Computed values

LaZn2Al2 (space group I4/mmm), neutral Zn-on-La antisite, 25-atom cell; HSE06 hybrid DFT; density of states N(E) averaged over approximately EF ± 0.4 eV 0.275 states/eV per atom
ordered Zr0.125Ti0.875N (space group Cmmm), O_N (site 1 of 3), 1 in every 16 substituted; MACE-MPA-0 (machine-learned potential); ΔE_sub -1.7 eV
SrCa2Mg2Ga2 (space group R-3m); r2SCAN meta-GGA; length of lattice vector a 4.871 Å; cell parameter along the c axis 29.01 Å; mass density 2.974 g/cm^3; average nearest-neighbour interatomic distance 3.018 Å; shortest interatomic distance 2.820 Å
Hf2TaRu (space group P4/mmm); r2SCAN meta-GGA; density of states N(E) averaged over approximately EF ± 0.2 eV 0.847 states/eV per atom; mean carrier speed at the Fermi energy 4.489 10⁵ m/s
Ca2Mn3ReO16 (space group Cm); rVV10; Hill shear modulus 12.87 GPa; E_VRH 32.95 GPa; max. Γ phonon freq. (computed cell) 985.2 cm^-1; mixing energy relative to CaMn2O8 and CaRe2O8 in the P-3m1 structure 1.019 meV per atom; Hill-averaged Poisson ratio 0.280
TiTa3Nb2C3 (space group P3m1), Nb_Ta^0 (site 3 of 3), calculated in a cell of 36 atoms; DFT-LDA; density of states N(E) averaged over approximately EF ± 0.4 eV 0.557 states/eV per atom
hexagonal Ti3Sn, In_Sn, 1 in every 6 substituted; vdW-DF; density of states N(E) averaged over approximately EF ± 0.4 eV 1.243 states/eV per atom
Ti3Ta2NbRu6 (space group I4/mmm), Nb_Ta^0, calculated in a cell of 24 atoms; DFT (PBEsol); density of states N(E) averaged over approximately EF ± 0.4 eV 1.110 states/eV per atom
TaNb3AsP3 (space group Cm), As_P^0 (site 6 of 6), 32-atom supercell, elemental reference states; DFT-LDA (remark: doubtful: it includes the strain energy of another functional's geometry); formation energy E_f 0.7 eV
Li2BaSiSSe3 (space group Cm); r2SCAN meta-GGA; theoretical band-gap energy 2.5 eV
K2NaCoN6O12 (space group Fm-3), Co_N^0, calculated in a cell of 44 atoms; HSE06 hybrid DFT; theoretical widest DOS gap near the Fermi level EF 2.821 eV; theoretical highest occupied to lowest unoccupied eigenvalue gap 2.821 eV; total spin magnetic moment of the cell 2 μB; maximum atom-resolved spin moment 1.786 μB
barium tetrathiophosphate (space group P-3m1); PBEsol+D3(BJ); cell volume per atom 24 Å³/atom
TeSe2 (space group C2/m), isolated sheet, 1-layer; evGW0@r2SCAN; theoretical minimum direct band gap 3.228 eV
IrF4 (space group Fdd2), (010) surface, 11.9 Å film; DFT (PBEsol); maximum atom-resolved spin moment 1.323 μB
CaGd2O4 (space group Fd-3m); HSE06 hybrid DFT; theoretical widest DOS gap near the Fermi level EF 5.159 eV; theoretical highest occupied to lowest unoccupied eigenvalue gap 5.159 eV; maximum atom-resolved spin moment 6.931 μB
SnGe2 (space group I4_1/amd); r2SCAN meta-GGA; density of states N(E) averaged over approximately EF ± 0.4 eV 0.060 states/eV per atom
Ge5Se6 (space group C2/m); HSE06 hybrid DFT; theoretical band-gap energy 0.0 eV
MgZnGa4O8 (space group C2/m), O_i^0, 28-atom supercell, elemental reference states; SevenNet-l3i5 (machine-learned potential); formation energy E_f 2.5 eV
Mg3Y3IrPt2 (space group P31m); r2SCAN+SOC; density of states N(E) averaged over approximately EF ± 0.4 eV 0.622 states/eV per atom
LaNiCu11 (space group P-1), neutral Cu vacancy (next to 9 Cu, 2 La and 1 Ni), 26-atom cell; DFT-LDA; density of states N(E) averaged over approximately EF ± 0.4 eV 0.395 states/eV per atom
Y2AuZn (space group P4/mmm), Pd_Au, 1 in every 8 substituted; HSEsol; density of states N(E) averaged over approximately EF ± 0.4 eV 0.484 states/eV per atom
ZrRuIn(010) surface (space group Cmcm), 11.8 Å thick; r2SCAN+SOC; density of states N(E) averaged over approximately EF ± 0.2 eV 0.801 states/eV per atom
TaNiGa (space group P-62m), (10-10) surface, 21.7 Å film; r2SCAN+rVV10; vacuum work function 4.4 eV
ordered PdSe0.5S1.5 (space group Pc), isolated sheet, 3 ML; DFT-LDA; E_vac − E_VBM 5.0 eV
VTaC2(100) surface (space group C2/m), 19.4 Å thick; r2SCAN+SOC; theoretical band-gap energy 0.0 eV
Ba8Ca(100) surface (space group I4/mmm), 12.8 Å thick; PET-MAD-S 1.6 (machine-learned potential); surface formation energy 0.3 J/m^2
Ta2MoVS8 (space group Pmm2), Cl_S (next to 2 Ta and 1 V), 12.5% Cl-doped; HSE06+D3(BJ) (remark: doubtful: the cell isn't fully relaxed); density of states N(E) averaged over approximately EF ± 0.4 eV 0.249 states/eV per atom; spin polarization ratio near the Fermi energy -13.51 %; total spin magnetic moment of the cell 1.02 μB; maximum atom-resolved spin moment 1.071 μB
CsICl6 (space group R-3m); DFT-LDA; cell volume per atom 28 Å³/atom
triclinic CuWO4 (space group P-1), (110) surface, 10.3 Å film; r2SCAN meta-GGA (remark: not the ground state); maximum atom-resolved spin moment 0.713 μB
TaRh2(001) surface (space group Cmcm), 5.8 Å thick; HISS; vacuum work function 4.6 eV
InAl5P2As4 (space group Pm); r2SCAN0; theoretical widest DOS gap near the Fermi level EF 2.566 eV; theoretical highest occupied to lowest unoccupied eigenvalue gap 2.566 eV
HfZr2PtAu2Al3 (space group Amm2), In_Au, 1 in every 8 substituted; HSE06 hybrid DFT; ΔE_sub 1.2 eV